r²SCAN run on barylite-1O (BaBe2Si2O7), at 600 K finished: lattice thermal conductivity (a) = 3.0 W/(m K), lattice thermal conductivity (b) = 3.3 W/(m K), lattice thermal conductivity (c) = 3.5 W/(m K)